Calculated properties

Within HSE06, an added Sb atom (bonded to 3 O at 1.94 to 2.01 Å; 4.8 Å into the amorphous SiO2 from the interface at the Si face (0001) of 4H-SiC) at a Si dangling bond (backed by three O) with Sb in place of the Si (charge 0; 4.8 Å into the amorphous SiO2 from the interface at the Si face (0001) of 4H-SiC) in a stack of 4H-SiC with SiO₂ films on its polar faces (remark: one small model of the interface) is found to have a q_IAO(Sb) in the ground state of 1.55 e. Within optB86b-vdW, a bilayer of ZrSSe (S-Zr-Se from the bottom) on ZrSSe (Se-Zr-S from the bottom) midway between AcB CbA and AcB AcB stacking (sites lettered from the bottom, anions in capitals) (remark: not checked against measurements; sensitive to the choice of valence shells) is found to have an energy relative to AcB CbA stacking of -0.80 meV per unit cell and an interlayer spacing d (between the facing atomic planes) of 3.078 Å. Within LDA on r²SCAN+rVV10 geometries, a free-standing (101)-oriented anatase TiO₂ film (I41/amd, 4 cation layers thick) (2×1 supercell (39 Å²), on top and bottom faces alike 1 sets each of 3 O replaced by 2 N) (remark: not checked against measurements; these methods wrongly put other TiO2 phases below rutile) is found to have an energy above bulk rutile (P42/mnm) plus free NH₃ and H₂O at 0 K of 824.1 meV per cation and a bulk energy difference ΔE (parent crystal minus P42/mnm rutile) of -35.8 meV per cation. perovskite BaZrO3 with 2 Ta for Zr and 1 Ba vacancy in 8 formula units (lowest arrangement found, stress-free, space group R-3m, pseudocubic axes a ≤ b ≤ c) was studied in PBEsol (remark: the same calculation in r2SCAN+rVV10 missed its lab check), where its soft-mode frequency along the a axis equals 94 cm⁻¹, its polar soft-mode frequency ω_SM along b equals 94 cm⁻¹, its soft TO mode frequency for E ∥ c equals 94 cm⁻¹, its soft-mode fraction of the ionic dielectric constant along a equals 0.14, its b-axis soft-mode contribution normalized to the b-axis ionic dielectric constant equals 0.14 and its soft-mode fraction of the ionic dielectric tensor component ε_ion,cc equals 0.14. gaseous WCl5(NiPr2)⁻ (doublet, anion of: pentachloro(diisopropylamido)tungsten) was studied in ωB97X-D3(BJ), where its maximum Hirshfeld N_α − N_β on one Cl atom equals 0.06 and its diisopropylamido-ligand Hirshfeld spin equals -0.01. Within HSE06, Mg replacing Ga near the interface of an amorphous HfO₂ layer on amorphous InGaZnO₄ (depth in a-InGaZnO₄ = 3.1 Å, relative to interface 1) (remark: one site in one model; includes a wider rearrangement of the stack; involves a charge at which the stack's own anions bond to each other; this method missed its lab check) is found to have a (+1/-1) charge transition level above the VBM of amorphous InGaZnO₄ of 1.51 eV. A C atom (bonded to 3 H and N; one of 4 alike) of intact adsorbed SiMe2(NMe2)2 on bare Pt(111) (coverage 0.94 per nm²) was studied in r²SCAN ΔSCF on r²SCAN+rVV10 geometries (remark: not checked against measurements), where its C 1s CLS (reference: C bonded to 3 H and N in gaseous BDMADMS, adsorbate-free surface WF added) equals 0.14 eV, its initial-state part of the C 1s shift (relative to C bonded to 3 H and N in gaseous SiMe2(NMe2)2, after adding the adsorbate-free surface's work function) equals 2.44 eV and its final-state (screening) part of the C 1s shift (relative to C bonded to 3 H and N in gaseous SiMe2(NMe2)2, after adding the adsorbate-free surface's work function) equals -2.30 eV. Within r²SCAN, the complex formed by copper at an interstitial site and silicon on the hafnium site (Cuᵢ–Si_Hf) in monoclinic hafnium oxide (P2₁/c) (in the q = +1 charge state) is found to have a Bader partial charge q on one oxygen atom lying 3.0 Å from the defect center of -1.32 e, a Bader partial charge q on one oxygen atom lying 3.1 Å from the defect center of -1.31 e, a Bader partial charge q on one hafnium atom lying 3.2 Å from the defect center of 2.64 e, a mean Bader charge on 2 Hf atoms at 3.4 Å from the defect centre of 2.67 e, a Bader partial charge q on one hafnium atom lying 3.6 Å from the defect center of 2.65 e and a Bader partial charge q on one hafnium atom lying 3.9 Å from the defect center of 2.65 e.